r²SCAN predicts that an O atom (bonded to 1 In, 2 Ga and 1 Zn; 2.88 Å from the defect) at interstitial H (charge -1; as a hydroxyl; nearest metals Ga at 2.2 Å, Ga at 2.3 Å, Ga at 2.6 Å, Zn at 2.7 Å and Ga at 2.8 Å) in amorphous InGaZnO4 (cooled at 270 K/ps) (remark: such values missed their lab check; a learned potential made the glass; metals trap two of the electrons, and in HSE06 such forms are almost never as stable as charge +1; includes a lasting rearrangement of the glass) has a quadrupole coupling C_Q of ¹⁷O of -3.44 MHz and a field-gradient asymmetry η of 0.67.